DFT results

The reaction O-H* + WF6 → O-WF5* + HF on a-HfO2 (6.7 OH/nm²) (1.19 nm² cell, gas at 10 Pa) was studied in transition-state theory on optB88-vdW//r2SCAN+rVV10 (remark: r2SCAN+rVV10 missed its lab check on sticking probabilities; a higher saddle may lie on the way; a lower path may exist; includes a rearrangement of the surface; one patch of a glass that a learned potential made), where its common logarithm of the net per-site reaction rate in s⁻¹ at 150 °C, competition from other reactions ignored equals 1.0, its common logarithm of the net per-site reaction rate in s⁻¹ at 250 °C, competition from other reactions ignored equals 3.2, its common logarithm of the net per-site reaction rate in s⁻¹ at 350 °C, competition from other reactions ignored equals 4.0 and its common logarithm of the net per-site reaction rate in s⁻¹ at 450 °C, competition from other reactions ignored equals 4.0. Within transition-state theory on HSE06-D3(BJ)//r2SCAN+rVV10, the reaction O-H* + Si2Cl6 → O-SiCl3* + SiHCl3 on methylated amorphous SiO2 (a model of SiOCH), with 2.8 Si-CH3 and 1.4 OH per nm² (1.45 nm² cell, gas at 10 Pa) (remark: r2SCAN+rVV10 missed its lab check on sticking probabilities; one patch of a glass that a learned potential made; the slab may have a lower form; with estimated vibrations) is found to have a common logarithm of the net per-site reaction rate in s⁻¹ at 150 °C, competition from other reactions ignored of -12.6, a common logarithm of the net per-site reaction rate in s⁻¹ at 250 °C, competition from other reactions ignored of -10.6, a common logarithm of the net per-site reaction rate in s⁻¹ at 350 °C, competition from other reactions ignored of -9.2 and a common logarithm of the net per-site reaction rate in s⁻¹ at 450 °C, competition from other reactions ignored of -8.1. Within transition-state theory on r2SCAN+rVV10, the reaction O-H* + MoOCl4 → O-MoOCl3* + HCl on a-Al2O3 (7.2 OH/nm²) (1.11 nm² cell, gas at 10 Pa) (remark: this method missed its lab check on sticking probabilities; includes a surface proton's move; one patch of a glass that a learned potential made; other bonds change too; the slab has a lower form) is found to have a common logarithm of the net per-site reaction rate in s⁻¹ at 150 °C, competition from other reactions ignored of 4.2, a common logarithm of the net per-site reaction rate in s⁻¹ at 250 °C, competition from other reactions ignored of 4.2, a common logarithm of the net per-site reaction rate in s⁻¹ at 350 °C, competition from other reactions ignored of 4.1 and a common logarithm of the net per-site reaction rate in s⁻¹ at 450 °C, competition from other reactions ignored of 4.1. The reaction [C4H9S]* + SiH2I2 → I* + [C4H9S]SiH2I* at a full inhibitor layer of butanethiol (bound by BuSH → C4H9S* + ½ H2; 5.6 per nm²), less one molecule per cell, on TiN (100), bare (1.78 nm² cell, gas at 10 Pa) was studied in transition-state theory on r2SCAN+rVV10 (remark: not checked against measurements; other bonds change too; the product can fall back, so it assumes a further step that takes 1 s; the reference layer relaxed to a lower form; with estimated vibrations), where its common logarithm of the net per-site reaction rate in s⁻¹ at 250 °C, competition from other reactions ignored equals -15.5, its common logarithm of the net per-site reaction rate in s⁻¹ at 400 °C, competition from other reactions ignored equals -15.0 and its common logarithm of the net per-site reaction rate in s⁻¹ at 550 °C, competition from other reactions ignored equals -14.6. Within transition-state theory on optB88-vdW//r2SCAN+rVV10, the reaction [CH2O]* + Hf(MeCp)2Me(OMe) → Me* + [CH2O]Hf(MeCp)2(OMe)* (Hf(MeCp)2Me(OMe) = methoxo(methyl)bis(methylcyclopentadienyl)hafnium) at a full inhibitor layer of trimethoxy(propyl)silane (bound by Si(nPr)(OMe)3 → SiC5H13O2* + CH2O* + ½ H2; 2.0 per nm²) on bare W(110) (1.48 nm² cell, gas at 10 Pa) (remark: not checked against measurements; from a constrained structure, not a true saddle; the product can fall back, so it assumes a further step that takes 1 s; with estimated vibrations) is found to have a common logarithm of the net per-site reaction rate in s⁻¹ at 150 °C, competition from other reactions ignored of -13.9, a common logarithm of the net per-site reaction rate in s⁻¹ at 250 °C, competition from other reactions ignored of -14.0 and a common logarithm of the net per-site reaction rate in s⁻¹ at 350 °C, competition from other reactions ignored of -14.5. The reaction [C2H3O2]* + Mo(cht)(CO)3 → [C2H3O2]Mo(cht)(CO)2* + CO (Mo(cht)(CO)3 = tricarbonyl(cycloheptatriene)molybdenum) at a full inhibitor layer of acetic acid (bound by AcOH + NH2* → C2H3O2* + NH3; 4.3 per nm²), less one molecule per cell, on a-Si3N4 with an areal density of 4.3 per nm² for NH2 and 4.3 per nm² for NH (1.16 nm² cell, gas at 10 Pa) was studied in transition-state theory on ωB97M-V//r2SCAN+rVV10 (remark: not checked against measurements; an unconfirmed saddle; its edge-sharing tetrahedra may be unusually reactive; one patch of a glass that a learned potential made; the separated products may be too high; the slab has a lower form; with estimated vibrations), where its common logarithm of the net per-site reaction rate in s⁻¹ at 150 °C, competition from other reactions ignored equals -8.4, its common logarithm of the net per-site reaction rate in s⁻¹ at 250 °C, competition from other reactions ignored equals -7.1 and its common logarithm of the net per-site reaction rate in s⁻¹ at 350 °C, competition from other reactions ignored equals -6.1. Within transition-state theory on optB88-vdW//r2SCAN+rVV10, the reaction MoO2Cl2 → MoOCl2* + O* at a full inhibitor layer of bis(dimethylamino)dimethylsilane (bound by SiMe2(NMe2)2 → SiC6H17N2* + ½ H2; 1.9 per nm²) on clean (0001) facet of Ru (1.57 nm² cell, gas at 10 Pa) (remark: not checked against measurements; from a constrained structure, not a true saddle; the adsorbed precursor is ionized, so this holds only at about one per cell; the inhibitors move aside, over an unknown barrier; the product can fall back, so it assumes a further step that takes 1 s; the rate leaves out the wait in a deeper state, so may be far too fast; the top may be a constrained point on the way into the layer; with estimated vibrations) is found to have a common logarithm of the net per-site reaction rate in s⁻¹ at 250 °C, competition from other reactions ignored of 3.9, a common logarithm of the net per-site reaction rate in s⁻¹ at 400 °C, competition from other reactions ignored of 0.2 and a common logarithm of the net per-site reaction rate in s⁻¹ at 550 °C, competition from other reactions ignored of -2.2.